Calculated properties

Within DFT (r2SCAN), scheelite HfGeO4 is found to have an electron–LO-phonon coupling constant αe of 2.30, an electron polaron binding energy of 171 meV, an electron polaron effective mass of 1.5 m₀, a dimensionless Fröhlich hole–phonon coupling constant of 4.62, a polaronic binding energy of a hole of 358 meV and an average ħω_LO of 72 meV.

Valence-band holes in SrGaGeH [P3m1, No. 156] was studied in r2SCAN + spin-orbit coupling (remark: The undoped crystal's own electrons and holes change the coefficient by 10 μV/K or more up to 10¹⁸ per cm³ at 900 K, and the second set's often at heavier doping and lower temperature too. Those values hang on the gap, and on giving electrons and holes the same relaxation time. r2SCAN usually makes a gap too narrow. HSE06 gives these bands a gap of 0.97 eV), where its maximum power factor divided by relaxation time at room temperature equals 6.3 ×10¹⁰ W/(m K² s), its maximum power factor divided by relaxation time at 600 K equals 22 ×10¹⁰ W/(m K² s) and its maximum power factor divided by relaxation time at 900 K equals 46 ×10¹⁰ W/(m K² s).

Ca4GeS5 [I4, No. 79] was studied in DFT (r2SCAN), where its dimensionless Fröhlich hole–phonon coupling constant equals 4.13, its polaronic binding energy of a hole equals 119 meV and its average ħω_LO equals 27 meV.

Within DFT (r2SCAN), ordered Sr0.5Ca0.5ZnF4 [I-4, No. 82] is found to have a specific heat at constant volume at 298 K of 0.636 J g⁻¹ K⁻¹.

Ga3AlN4 [P-43m] was studied in DFT (r2SCAN), where its vibrational free energy at 50 K equals 83 meV per atom, its vibrational free energy at 100 K equals 83 meV per atom, its vibrational free energy at 200 K equals 77 meV per atom, its vibrational free energy at 298 K equals 65 meV per atom, its vibrational free energy at 600 K equals -3 meV per atom and its vibrational free energy at 1000 K equals -147 meV per atom.

Se 3d5/2 in ordered Cd0.125Zn0.875Se [F-43m, No. 216] was studied in hybrid DFT (HSE06), where its binding energy below the valence band edge equals 52.51 eV.

Within DFT (r2SCAN), MoN [P6_3/mmc, No. 194] is found to have an axial thermal expansivity (1/a)(da/dT) at room temperature of 8.8 ppm/K, an axial thermal expansivity (1/b)(db/dT) at room temperature of 8.8 ppm/K and a coefficient of thermal expansion (CTE) in the c direction at room temperature of 4.1 ppm/K.

ordered Sc0.25Ga0.75N [Cm, No. 8] was studied in DFT (r2SCAN), where its peak center of the strongest Raman line equals 597 cm⁻¹, its area percentage of the strongest Raman peak equals 16, its scattering efficiency of the most intense Raman band equals 61 ×10⁻⁹ per cm per sr, its Raman efficiency (total) equals 380 ×10⁻⁹ per cm per sr and its average electronic dielectric constant equals 5.77.

Valence-band holes in CaWO4 [I4_1/a, No. 88] was studied in r2SCAN + spin-orbit coupling, where its Seebeck coefficient at 900 K and a carrier concentration of 1e+18 cm⁻³ equals 850 μV/K, its Seebeck coefficient at 900 K and a carrier concentration of 1e+19 cm⁻³ equals 651 μV/K, its Seebeck coefficient at 900 K and a carrier concentration of 1e+20 cm⁻³ equals 453 μV/K and its Seebeck coefficient at 900 K and a carrier concentration of 1e+21 cm⁻³ equals 256 μV/K.

Within r2SCAN+U, TiV2O6 [Cm, No. 8] is found to have a net magnetization of 0.00 μB per atom.

Cu2HgSnSeS3 [Cm, No. 8] (T/K = 300) was studied in DFT (r2SCAN), where its lattice thermal conductivity κL of an individual 100 nm crystallite along the a axis equals 1.2 W/m-K, its intragranular κ_lat along the b axis (grain size 100 nm) equals 1.2 W/m-K and its phonon thermal conductivity in the c direction inside one 100 nm grain equals 0.95 W/m-K.

Valence-band holes in Ag2HgGeTe2S2 [C2, No. 5] was studied in HSE06 + spin-orbit coupling, where its maximum power factor per unit relaxation time (PF/τ) for Seebeck magnitudes ≥ 100 μV/K at room temperature equals 9.2 ×10¹⁰ W/(m K² s).

Within DFT (r2SCAN), La3ZnAlS7 [P6_3, No. 173] is found to have a strongest infrared line wavenumber of 229 cm⁻¹, an absolute infrared intensity of the most intense band of 1565 km/mol, a total integrated IR intensity of 5719 km/mol and a wavenumber of the highest-lying longitudinal polar phonon of 486 cm⁻¹.

NaMnCl3 [R-3] was studied in r2SCAN+U, where its root-mean-square displacement of Na along one axis at 0 K equals 0.075 angstrom, its root-mean-square displacement of Mn along one axis at 0 K equals 0.053 angstrom and its root-mean-square displacement of Cl along one axis at 0 K equals 0.062 angstrom.

K2AlF5·H2O [Cmcm, No. 63] was studied in DFT (r2SCAN), where its high-frequency edge of the phonon DOS equals 3639 cm⁻¹, its highest longitudinal-optic mode frequency at the Brillouin zone centre equals 3639 cm⁻¹, its DOS-weighted average phonon frequency ωav equals 544 cm⁻¹, its first-moment Debye temperature equals 1043 K, its largest gap in the phonon spectrum equals 1870 cm⁻¹ and its vibrational zero-point energy equals 101.1 meV per atom.

double perovskite La2MgHfO6 was studied in DFT (r2SCAN), where its electronic dielectric constant equals 4.33, its ionic contribution to the dielectric constant equals 22.2, its n equals 2.08, its birefringence equals 0.042, its reflectance in the transparent region below the gap equals 0.123 and its electronic part of the polarisability (αel) equals 16.5 Å³ per formula unit.

rock-salt DySb was studied in r2SCAN + spin-orbit coupling (remark: The undoped crystal's own electrons and holes change the coefficient by 10 μV/K or more up to 10²¹ per cm³ at 300 K, up to 10²¹ at 600 K and up to 10²¹ at 900 K, and the second set's often at heavier doping and lower temperature too. Those values, of which some even have their sign reversed, hang on the overlap, and on giving electrons and holes the same relaxation time. r2SCAN can close a real gap. In the DFT code and without spin-orbit coupling, HSE06 gives these bands no gap), where its Seebeck coefficient at zero doping and T = 300 K equals -7 μV/K, its Seebeck coefficient at zero doping and T = 600 K equals -13 μV/K and its Seebeck coefficient at zero doping and T = 900 K equals -18 μV/K.

Ag4HgGe2S7 [Cc, No. 9] was studied in DFT (r2SCAN) (remark: signs depend on the cell's orientation), where its piezoelectric stress coefficient e11 equals 0.00 C/m², its piezoelectric stress coefficient e12 equals -0.25 C/m², its piezoelectric stress coefficient e13 equals 0.16 C/m², its piezoelectric stress coefficient e15 equals 0.20 C/m², its piezoelectric stress coefficient e24 equals -0.19 C/m² and its piezoelectric stress coefficient e26 equals -0.31 C/m².

Within r2SCAN+rVV10 and r2SCAN, La3AsS6 [Cmc2_1, No. 36] is found to have a peak center of the strongest Raman line of 195 cm⁻¹, an area percentage of the strongest Raman peak of 18, a scattering efficiency of the most intense Raman band of 1600 ×10⁻⁹ per cm per sr, a Raman efficiency (total) of 8800 ×10⁻⁹ per cm per sr and an average electronic dielectric constant of 6.13.

Within DFT (r2SCAN), Sc5Pd4Si6 [Immm, No. 71] is found to have a mean αL (100 K) of 5.7 ppm/K, a mean αL (200 K) of 9.1 ppm/K, a mean αL (300 K) of 10.3 ppm/K, a mean αL (400 K) of 10.8 ppm/K, a mean αL (500 K) of 11.0 ppm/K and a mean αL (700 K) of 11.2 ppm/K.

Within r2SCAN+U, Bi2CoAlO6 [R3] is found to have an electronic dielectric constant of 6.53, an ionic contribution to the dielectric constant of 41.6, a n of 2.55, a birefringence of 0.075, a reflectance in the transparent region below the gap of 0.191 and an electronic part of the polarisability (αel) of 17.1 Å³ per formula unit.

Within DFT (r2SCAN), AlF3 [Cmcm, No. 63] (T/K = 300) is found to have an upper cut-off frequency enclosing 50% of the integrated spectral thermal conductivity κ(ω) of 137 cm⁻¹ and an upper cut-off frequency enclosing 90% of the integrated spectral thermal conductivity κ(ω) of 431 cm⁻¹.

Within DFT (r2SCAN), Sr4HfO6 [R-3c, No. 167] (T/K = 600) is found to have a lattice thermal conductivity κL of an individual 100 nm crystallite along the a axis of 1.4 W/m-K, an intragranular κ_lat along the b axis (grain size 100 nm) of 1.4 W/m-K and a phonon thermal conductivity in the c direction inside one 100 nm grain of 1.9 W/m-K.

Ni5O8 [C2/m, No. 12] was studied in r2SCAN+U, where its root-mean-square displacement of Ni along one axis at 0 K equals 0.035 angstrom and its root-mean-square displacement of O along one axis at 0 K equals 0.050 angstrom.